Calculated properties

crystal  system  theory  remark  energy relative to the rutile phase [meV per formula unit]
16-formula-unit cell of α-PbO2-phase TiO2 containing 1 La and 1 Sb in place of Ti atoms  lowest-energy configuration found, zero stress  r2SCAN+rVV10  this method missed its lab check; the rutile cell is partly reconstructed; the rutile cell can't hold a distortion that may lower it; the α-PbO2-type cell is partly reconstructed; these methods wrongly put other TiO2 phases below rutile; the α-PbO2-type cell's phonons weren't tested  -62.3
(Sc, W) co-doped anatase TiO2 (2 Sc_Ti + 1 W_Ti in 16 f.u.)  lowest-energy configuration found, zero stress  DFT-LDA  the same calculation in r2SCAN+rVV10 missed its lab check; the rutile cell can't hold a distortion that may lower it; these methods wrongly put other TiO2 phases below rutile  -22.6
α-PbO2-type TiO2 with 1 Zn for Ti and 2 Ta for Ti in 16 formula units  lowest arrangement found, stress-free  GGA-PBEsol  the same calculation in r2SCAN+rVV10 missed its lab check; the rutile cell can't hold a distortion that may lower it; these methods wrongly put other TiO2 phases below rutile; the α-PbO2-type cell's phonons weren't tested  -21.6
16-formula-unit cell of α-PbO2-phase TiO2 containing 1 Bi and 1 Ta in place of Ti atoms  lowest-energy configuration found, zero stress  r2SCAN+rVV10  this method missed its lab check; the rutile cell can't hold a distortion that may lower it; these methods wrongly put other TiO2 phases below rutile; the α-PbO2-type cell's phonons weren't tested  -49.4
(Mg, W) co-doped anatase TiO2 (1 Mg_Ti + 1 W_Ti in 16 f.u.)  lowest-energy configuration found, zero stress  r2SCAN+rVV10  this method missed its lab check; these methods wrongly put other TiO2 phases below rutile  29.2
16-formula-unit cell of α-PbO2-phase TiO2 containing 1 La and 1 P in place of Ti atoms  lowest-energy configuration found, zero stress  HSE06 on r2SCAN+rVV10 geometries  the same calculation in r2SCAN+rVV10 missed its lab check; the rutile cell is partly reconstructed; the rutile cell can't hold a distortion that may lower it; the α-PbO2-type cell is partly reconstructed; these methods wrongly put other TiO2 phases below rutile; the α-PbO2-type cell's phonons weren't tested  -40.4
anatase cell of 16 TiO2 units with gadolinium replacing 1 of the titanium atoms and 1 H in the interstices  lowest-energy configuration found, zero stress  GGA-PBEsol  the same calculation in r2SCAN+rVV10 missed its lab check; the rutile cell can't hold a distortion that may lower it; these methods wrongly put other TiO2 phases below rutile  -50.4